First-principles data

| formula | space group | case | theory | remark | result |
|---|---|---|---|---|---|
| MnNi14Sn | P4/mmm | - | MACE-MPA-0 (machine-learned potential) | - | Voigt–Reuss–Hill shear modulus 82.90 GPa; E_Hill 216.8 GPa; elastic constant C11 329.4 GPa; elastic constant C12 84.78 GPa; elastic constant C13 151.8 GPa; elastic constant C33 255.3 GPa |
| Ta₃VC₂P₂ | P3̄m1 | - | PET-MAD-S 1.6 (machine-learned potential) | - | Voigt–Reuss–Hill shear modulus 129.5 GPa; E_Hill 322.4 GPa; elastic constant C11 331.9 GPa; elastic constant C12 128.3 GPa; elastic constant C13 147.2 GPa; elastic constant C33 398.1 GPa |
| V5Pt7 | C2/m | - | PET-OMat-S (machine-learned potential) | - | Voigt–Reuss–Hill shear modulus 106.9 GPa; E_Hill 276.8 GPa; Voigt-Reuss-Hill Poisson ratio ν_VRH 0.295; longitudinal wave velocity of the polycrystalline aggregate 4.876 km s⁻¹; isotropic aggregate VS 2.630 km s⁻¹; θD from the mean sound velocity 358.4 K |
| FeMn₂PtNi₄ | Pmmm | - | PET-OMat-S (machine-learned potential) | not the ground state | Voigt–Reuss–Hill shear modulus 72.24 GPa; E_Hill 181.7 GPa; Voigt-Reuss-Hill Poisson ratio ν_VRH 0.258; longitudinal wave velocity of the polycrystalline aggregate 4.645 km s⁻¹; isotropic aggregate VS 2.655 km s⁻¹; θD from the mean sound velocity 382.9 K |
| ordered FeAl₁.₅Ga₀.₅ | C2 | - | PET-OMat-S (machine-learned potential) | - | Voigt–Reuss–Hill shear modulus 60.14 GPa; E_Hill 154.4 GPa; Voigt-Reuss-Hill Poisson ratio ν_VRH 0.284; longitudinal wave velocity of the polycrystalline aggregate 5.964 km s⁻¹; isotropic aggregate VS 3.276 km s⁻¹; θD from the mean sound velocity 462.9 K |
| Al3As2Sb | Immm | - | MACE-MPA-0 (machine-learned potential) | - | Voigt–Reuss–Hill shear modulus 35.32 GPa; E_Hill 90.43 GPa; Voigt-Reuss-Hill Poisson ratio ν_VRH 0.280; longitudinal wave velocity of the polycrystalline aggregate 4.876 km s⁻¹; isotropic aggregate VS 2.694 km s⁻¹; θD from the mean sound velocity 329.0 K |
| CuPd₆Sb₂ | P6̄2m | - | PET-OMat-S (machine-learned potential) | - | Voigt–Reuss–Hill shear modulus 29.07 GPa; E_Hill 81.18 GPa; elastic constant C11 188.0 GPa; elastic constant C12 116.5 GPa; elastic constant C13 124.5 GPa; elastic constant C33 123.5 GPa |
| tungsten oxytetrafluoride | C2/c | lattice parameters set to ReOF₄ values | rVV10 | - | Voigt–Reuss–Hill shear modulus 8.02 GPa; E_Hill 21.25 GPa; Voigt-Reuss-Hill Poisson ratio ν_VRH 0.325 |
| Rb2CrCl2Br2 | I4/mmm | - | SevenNet-l3i5 (machine-learned potential) | - | Voigt–Reuss–Hill shear modulus 4.13 GPa; E_Hill 11.37 GPa; elastic constant C11 24.35 GPa; elastic constant C12 15.24 GPa; elastic constant C13 9.10 GPa; elastic constant C33 23.97 GPa |
| Mg2ZnHgTe4 | Amm2 | - | PET-MAD-S 1.6 (machine-learned potential) | - | Voigt–Reuss–Hill shear modulus 15.39 GPa; E_Hill 40.76 GPa; highest zone-center phonon frequency of the computed cell 281.0 cm-1; energy relative to the Pm ordering -0.396 meV per atom; Voigt-Reuss-Hill Poisson ratio ν_VRH 0.324; longitudinal wave velocity of the polycrystalline aggregate 3.366 km s⁻¹ |
| BaLaPt | P4/nmm | - | PET-MAD-S 1.6 (machine-learned potential) | - | Voigt–Reuss–Hill shear modulus 9.73 GPa; E_Hill 26.91 GPa; elastic constant C11 53.15 GPa; elastic constant C12 22.81 GPa; elastic constant C13 34.71 GPa; elastic constant C33 60.25 GPa |
| LuVNO | P4/mmm | - | PET-OMat-S (machine-learned potential) | - | Voigt–Reuss–Hill shear modulus 113.2 GPa; E_Hill 273.9 GPa; Voigt-Reuss-Hill Poisson ratio ν_VRH 0.210; longitudinal wave velocity of the polycrystalline aggregate 5.934 km s⁻¹; isotropic aggregate VS 3.597 km s⁻¹; θD from the mean sound velocity 515.0 K |
| Se₂I | C2/m | - | rev-vdW-DF2 | doubtful: the cell is unstable against strain in DFT | Voigt–Reuss–Hill shear modulus 7.91 GPa; E_Hill 21.03 GPa; Voigt-Reuss-Hill Poisson ratio ν_VRH 0.329 |
| Ti4Mo3 | Cm | - | EAM (force field) | - | Voigt–Reuss–Hill shear modulus 69.53 GPa; E_Hill 181.7 GPa; Voigt-Reuss-Hill Poisson ratio ν_VRH 0.306; longitudinal wave velocity of the polycrystalline aggregate 6.037 km s⁻¹; isotropic aggregate VS 3.190 km s⁻¹; θD from the mean sound velocity 415.9 K |
| Fe₃PbTe₂ | P6₃/mmc | lattice parameters set to Fe₃GeTe₂ values | r2SCAN+rVV10 | doubtful: a control may not isolate what it is meant to, or may not be quite as described | Voigt–Reuss–Hill shear modulus 19.65 GPa; E_Hill 54.45 GPa; elastic constant C44 6.86 GPa |
| La₂Lu₂SiGeO | Cmmm | - | SevenNet-l3i5 (machine-learned potential) | - | Voigt–Reuss–Hill shear modulus 33.59 GPa; E_Hill 90.11 GPa; highest zone-center phonon frequency of the computed cell 327.8 cm-1; energy relative to the I4mm ordering 0.727 meV per atom; Voigt-Reuss-Hill Poisson ratio ν_VRH 0.342; longitudinal wave velocity of the polycrystalline aggregate 4.282 km s⁻¹ |
| Ga₄AlBAs₆ | P3m1 | lattice parameters set to Ga₄AlBP₆ values | PET-OMat-S (machine-learned potential) | - | Voigt–Reuss–Hill shear modulus 39.96 GPa; E_Hill 107.9 GPa; elastic constant C11 179.6 GPa; elastic constant C12 90.70 GPa; elastic constant C13 82.08 GPa; elastic constant C33 216.3 GPa |
| Cs₂PdIClBr₂ | Pm | - | PET-OMat-S (machine-learned potential) | - | Voigt–Reuss–Hill shear modulus 4.52 GPa; E_Hill 11.31 GPa; Voigt-Reuss-Hill Poisson ratio ν_VRH 0.252; longitudinal wave velocity of the polycrystalline aggregate 1.932 km s⁻¹; isotropic aggregate VS 1.113 km s⁻¹; θD from the mean sound velocity 103.3 K |
| ordered CoGe₀.₄Si₀.₆ | P2/m | - | MACE-MPA-0 (machine-learned potential) | - | Voigt–Reuss–Hill shear modulus 41.80 GPa; E_Hill 117.3 GPa; Voigt-Reuss-Hill Poisson ratio ν_VRH 0.403; longitudinal wave velocity of the polycrystalline aggregate 5.727 km s⁻¹; isotropic aggregate VS 2.308 km s⁻¹; θD from the mean sound velocity 348.9 K |